We ran r2SCAN+U on YCrF$_{7}$ [P2$_{1}$/c] and found that its E_above_hull is 0.0 meV per atom and its D$_{calc}$ is 3.80 g/cc.
We ran r2SCAN+U+rVV10 on Tl2CaMnBr6 [R-3] and found that its E_above_hull is 41 meV per atom, its D$_{calc}$ is 5.21 g/cc and its spin-orbit-corrected formation energy per atom is -1.392 eV atom⁻¹.
We ran r2SCAN on rhombohedral K2Nb3O12Pu [R-3m] and found that its formation enthalpy is -2.63 eV atom⁻¹.
When Y$_{5}$PtTe$_{4}$ [I4/mmm] is calculated with r2SCAN+rVV10, the Fermi-level density of states g(E$_{F}$) in the presence of SOC is 0.45 per eV per atom.
When Ba4InSbO8 [Cmmm] is calculated with r2SCAN, the magnitude of C$_{Q}$(Sb) is 34.0 MHz and the highest Sb NQR frequency is 10.1 MHz.
We ran r2SCAN+rVV10 on CsCuZrSe$_{3}$ [Cmcm] and found that its E_above_hull is 0.0 meV per atom, its atomization energy per atom is 4.52 eV atom⁻¹ and its D$_{calc}$ is 5.51 g/cc.
We ran r2SCAN on Pt4Ag2Au5 [P-1] and found that its formation enthalpy is -0.02 eV atom⁻¹.
When Y$_{2}$MgPt$_{4}$Si$_{3}$ [P-4m2] is calculated with r2SCAN, the computed band gap in the presence of spin-orbit coupling is 0.00 eV.
We ran r2SCAN on Ca$_{3}$SiO$_{4}$Cl$_{2}$ [P2$_{1}$/c] and found that its Si–O nearest-neighbor distance is 1.62 angstrom, its Ca–O nearest-neighbor distance is 2.22 angstrom and its Ca–Cl nearest-neighbor distance is 2.77 angstrom.
We ran r2SCAN+U on BaV$_{13}$O$_{18}$ [P1] and found that its 44 component of the elastic stiffness tensor in Voigt notation is 83.6 GPa, its 55 component of the elastic stiffness tensor in Voigt notation is 105 GPa, its 66 component of the elastic stiffness tensor in Voigt notation is 91.0 GPa, its 14 component of the elastic stiffness tensor in Voigt notation is -2.4 GPa, its 15 component of the elastic stiffness tensor in Voigt notation is -4.8 GPa and its 16 component of the elastic stiffness tensor in Voigt notation is -0.2 GPa.
We ran r2SCAN on CaCr$_{2}$Al$_{10}$ [P4/nmm] and found that its principal EFG component V$_{zz}$ at the Cr site is -0.63 ×10²¹ V/m², its Cr quadrupolar asymmetry parameter η$_{Q}$ is 0.53, its magnitude of C$_{Q}$(Cr) is 2.30 MHz and its highest Cr NQR frequency is 1.20 MHz.
When rhombohedral BiI$_{3}$ is calculated with r2SCAN+rVV10 shifted to the HSE06 gap, the lowest photon energy with direct absorption coefficient α$_{dir}$ ≥ 1 μm⁻¹ is 3.11 eV, the computed absorption edge offset above E$_{g}$ is 0.03 eV, the lowest photon energy with direct absorption coefficient α$_{dir}$ ≥ 10 μm⁻¹ is 3.20 eV, the direct-transition absorption coefficient α(589 nm) is 0.00 per μm and the ideal PCE at 0.5 μm absorber thickness (direct transitions only) is 3.4 %.
When Ba$_{3}$Ca$_{3}$As$_{2}$P$_{4}$ [P-62m] is calculated with r2SCAN+rVV10, the ab-plane effective electron mass is 6.6 m_0 and the m$_{e}$* along c is 0.10 m_0.
When Fe2NiB [I-4] is calculated with r2SCAN, the formation enthalpy is -0.16 eV atom⁻¹.
We ran r2SCAN on Sr2ZnBiN [P4/mmm] and found that its formation enthalpy is -0.71 eV atom⁻¹.
We ran r2SCAN+rVV10 on Ag2Hg7P8I6 [C2/m] and found that its m$_{e}$*[010] is 0.39 m_0, its electron effective mass in a direction tilted 19 degrees from the perpendicular to the ab plane is 0.42 m_0 and its electron effective mass at 19° from the a axis is 1.8 m_0.
We ran r2SCAN on Zr$_{5}$RuRh$_{4}$ [P4/mmm] and found that its unscreened plasma energy of the conduction electrons is 5.56 eV, its minimum principal-axis bare plasma energy ħω_p,min is 5.32 eV, its energy of the lowest plasmon mode is 11.40 eV, its −ε′/ε″ (633 nm) is 0.11, its solar absorptance at zero transmittance is 41 % and its daylight transmittance of a 10 nm film is 38 %.
When Mg$_{14}$AlSi [P-6m2] is calculated with r2SCAN, the reflectivity at 450 nm is 87 %, the reflectivity at 550 nm is 87 %, the reflectivity at 633 nm is 86 % and the reflectivity at 650 nm is 86 %.
We ran r2SCAN on TbNi4P2 [P42/mnm] and found that its reflectivity at 450 nm is 39 %, its reflectivity at 550 nm is 48 %, its reflectivity at 633 nm is 53 % and its reflectivity at 650 nm is 54 %.
We ran r2SCAN on TiPd$_{3}$In$_{2}$ [P4/mmm] and found that its product of resistivity and electron mean free path along the least favourable axis is 56.0 ×10⁻¹⁶ Ω m².
We ran r2SCAN on NiGaSi [F-43m] and found that its 3d orbital population per Ni atom (occupied states) is 8.9, its nickel 3d band centre (filled states only, Fermi level at zero) is -2.72 eV, its 4s orbital population per Ga atom (occupied states) is 1.1, its gallium 4s band centre (filled states only, Fermi level at zero) is -7.21 eV, its 4p orbital population per Ga atom (occupied states) is 2.2 and its gallium 4p band centre (filled states only, Fermi level at zero) is -4.55 eV.
When Zr8CO3 [C2/m] is calculated with r2SCAN, the CIELAB lightness is 75, the color coordinate a* is 0.00, the yellowness (b*) is 5 and the chroma in the CIE L*a*b* colour space is 5.
When Zr$_{5}$Al [P-62m] is calculated with r2SCAN, the 4d orbital population per Zr atom (occupied states) is 3.1, the zirconium 4d band centre (filled states only, Fermi level at zero) is -1.50 eV, the 3p orbital population per Al atom (occupied states) is 2.4 and the aluminum 3p band centre (filled states only, Fermi level at zero) is -2.32 eV.
We ran r2SCAN+rVV10 on RbPrTe4 [P4/nbm] and found that its avg. Bader charge (Rb) is 0.79 e, its avg. Bader charge (Pr) is 1.72 e and its avg. Bader charge (Te) is -0.63 e.